Task: estimate the r²SCAN+rVV10 result for a single Mo adatom on two layers of pseudomorphic Nb on Mo(110) (remark: the added element's arrangement is assumed).
Answer: distance to the nearest Nb atom (at its lowest site) 2.43 Å, height above the clean surface's outermost atom (at its lowest site) 1.73 Å, Bader charge (at its lowest site) -0.42 e and magnitude of its Hirshfeld spin moment (at its lowest site) 0.00 μB

Task: estimate the B3LYP-D4/C-PCM result for the cleavage of the Si-N bond in SiH₂(NH₂)-NHSiH₃ (a model cluster for hydrogen-rich silicon nitride or polysilazane) by aqueous HF (3 additional explicit H₂O, etchant at 1 mol L⁻¹, associative reaction path) (remark: this method missed its lab check; probably overstates the barrier, as another protonated group would leave first; ωB97M-V's Si-N barriers are far below those from measured etch rates).
Answer: Gibbs energy rise at 25 °C (between the two points that set ωB97M-V's barrier) 68.0 kJ/mol

Task: estimate the r²SCAN+rVV10 result for anatase TiO2 with 1 Gd for Ti and 1 F for O in 8 formula units (lowest arrangement found, stress-free, space group Cm, the ideal anatase cell's axes a ≤ b) (remark: not checked against measurements).
Answer: lattice constant a 3.772 Å, lattice constant b 3.806 Å, lattice constant c 10.113 Å, volume per formula unit 36.30 Å³ and largest deviation of a cell angle from 90° 1.0 degrees

Q: What does binary-encounter-Bethe (BEB) theory on Hartree-Fock orbitals with an ωB97M-V threshold give for gaseous Bi(SiH3)3 (name: tris(silyl)bismuth) (remark: not checked against measurements)?
A: The electron-impact ionization rate coefficient (Maxwellian electrons, kT = 2 eV) is 9.7e-16 m³/s, the electron-impact ionization rate coefficient (Maxwellian electrons, kT = 3 eV) is 6.6e-15 m³/s, the electron-impact ionization rate coefficient (Maxwellian electrons, kT = 5 eV) is 3.6e-14 m³/s and the electron-impact ionization rate coefficient (Maxwellian electrons, kT = 10 eV) is 1.6e-13 m³/s.